Computed values

Within rVV10, rhombohedral Na2RuI6 (R-3) is found to have a total magnetic moment per atom of 0.22 μ_B/atom.

Within GFN1-xTB (tight binding), Ge3Si2C (P3m1) (remark: without LO-TO splitting) is found to have an ω_max(Γ) of 700 cm^-1.

Within DFT-PBEsol, rhombohedral Sc4GaN5 (R-3m) is found to have a V/N of 10.8 Å3/atom.

TaCo2P2 (P-3m1) was studied in DFT-PBEsol, where its electrical resistivity at 300 K equals 20.3 micro-ohm cm.

Within PET-OMat-S (machine-learned potential), orthorhombic SrEuPt2Ge6 (Amm2) is found to have a V/N of 20.8 Å3/atom.

cubic K2YO6I (Fm-3m) was studied in rVV10, where its frequency of the lowest Γ-point optical mode (negative values denote imaginary frequencies) equals 77.51 cm^-1.

Within DFT-r2SCAN, tetragonal CdGeSe2 (P4/mmm) (remark: without LO-TO splitting) is found to have an ω_max(Γ) of 154 cm^-1.

tetragonal ScTaGa (P4/nmm) was studied in DFT-PBEsol, where its arithmetic mean of the Voigt and Reuss shear moduli equals 31.91 GPa, its isotropic Young's modulus in the Voigt–Reuss–Hill (VRH) scheme equals 87.49 GPa, its stiffness matrix element C11 equals 143.5 GPa, its stiffness matrix element C12 equals 142.0 GPa, its stiffness matrix element C13 equals 57.49 GPa and its stiffness matrix element C33 equals 215.1 GPa.